{"formula": "InCdBiS4", "sg": "Imma, No. 74", "xc": "r2SCAN+rVV10", "electron mass (along a) [m_e]": 0.20, "electron mass (along b) [m_e]": 0.27, "electron mass (along c) [m_e]": 0.31}
{"formula": "ZrLa3K3S8", "sg": "R-3m, No. 166", "xc": "r2SCAN+rVV10", "electron mass (in the ab plane) [m_e]": 0.65, "electron mass (along c) [m_e]": 2.0}
{"formula": "TiNiO3", "sg": "P1, No. 1", "xc": "r2SCAN+U", "electron mass (along a) [m_e]": 7.0, "electron mass (at 5° from the normal to the ac plane) [m_e]": 38}
{"formula": "MgAl2Te4", "sg": "P-42m", "xc": "r2SCAN+rVV10", "electron mass (in the ab plane) [m_e]": 0.42, "electron mass (along c) [m_e]": 0.33}
{"formula": "Ga2NaBr3", "sg": "I4/mmm, No. 139", "xc": "r2SCAN+rVV10", "electron mass (in the ab plane) [m_e]": 0.29, "electron mass (along c) [m_e]": 0.57}
{"formula": "HfLi2I6", "sg": "R-3, No. 148", "xc": "r2SCAN+rVV10", "electron mass (in the ab plane) [m_e]": 1.6, "electron mass (along c) [m_e]": 8.4}
{"formula": "ZnFr2Se2", "sg": "Ibam, No. 72", "xc": "r2SCAN+rVV10", "electron mass (along c) [m_e]": 0.20, "electron mass (along a) [m_e]": 0.22, "electron mass (along b) [m_e]": 0.23}
{"formula": "defect chalcopyrite Ga2HgTe4", "xc": "r2SCAN+rVV10", "electron mass (in the ab plane) [m_e]": 0.15, "electron mass (along c) [m_e]": 0.24}
{"formula": "HfHgSe2", "sg": "R-3m, No. 166", "xc": "r2SCAN+rVV10", "electron mass (in the ab plane) [m_e]": 0.29, "electron mass (along c) [m_e]": 0.52}
{"formula": "Pb3GeSe4", "sg": "R3m, No. 160", "xc": "r2SCAN+rVV10", "electron mass (in the ab plane) [m_e]": 0.17, "electron mass (along c) [m_e]": 0.18}
{"formula": "RbTlCu2Br4", "sg": "I222", "xc": "r2SCAN+rVV10", "electron mass (along c) [m_e]": 2.4, "electron mass (along a) [m_e]": 2.5, "electron mass (along b) [m_e]": 3.4}
{"formula": "GaC3H7S2", "sg": "P-1, No. 2", "xc": "r2SCAN+rVV10", "electron mass (at 17° from [1−1−1]) [m_e]": 0.53, "electron mass (at 3° from [11−1]) [m_e]": 0.73, "electron mass (at 20° from [1−11]) [m_e]": 2.1}
{"formula": "Li6NI2F", "sg": "Pmmn, No. 59", "xc": "DFT (r2SCAN)", "electron mass (along c) [m_e]": 0.34, "electron mass (along a) [m_e]": 0.37, "electron mass (along b) [m_e]": 0.50}
{"formula": "AcNaTe2", "sg": "R-3m, No. 166", "xc": "r2SCAN+rVV10", "electron mass (in the ab plane) [m_e]": 0.43, "electron mass (along c) [m_e]": 0.49}
{"formula": "CeHgV2O8", "sg": "I-4m2", "xc": "DFT (r2SCAN)", "electron mass (along c) [m_e]": 21}
{"formula": "CuP4N7", "sg": "Pmn21, No. 31", "xc": "DFT (r2SCAN)", "electron mass (along c) [m_e]": 1.0, "electron mass (along a) [m_e]": 1.1, "electron mass (along b) [m_e]": 5.8}